Calculated properties

Within rev-vdW-DF2, TiNb4Mo3Te (space group P4/nmm) is found to have an E_f of -0.20 eV per atom.
Within r2SCAN+rVV10, hexagonal TlGeTa₂Te₂ (space group P6₃/mmc, no. 194) is found to have an E_f of -0.20 eV per atom.
Within r2SCAN meta-GGA, tetragonal IrTaO₄ (space group P4̄2₁m, no. 113) is found to have an E_f of -2.08 eV per atom.
orthorhombic In₂O₃ (indium oxide) (space group Pna2₁, no. 33) was studied in r2SCAN+rVV10, where its E_f equals -1.82 eV per atom. In the lab, In2O3 (C-M2O3 type, Ia-3) shows a formation enthalpy of -1.92 eV/atom (298 K).